Simulation summary

AgCu2Sn (Amm2) by DFT-PBEsol => unit cell dimension a 4.371 Å, lattice parameter b 5.660 Å, unit-cell edge length c 9.949 Å, theoretical density 9.543 g/cc, nearest-neighbor distance averaged over all atoms 2.685 Å, minimum first-shell distance around Cu 2.613 Å
Cd3Zn5O8 (Pm) by DFT-PBE => unit cell dimension a 8.092 Å, lattice parameter b 3.388 Å, unit-cell edge length c 8.145 Å, theoretical density 5.917 g/cc, nearest-neighbor distance averaged over all atoms 2.034 Å, angle β between the conventional lattice vectors a and c 95.55 °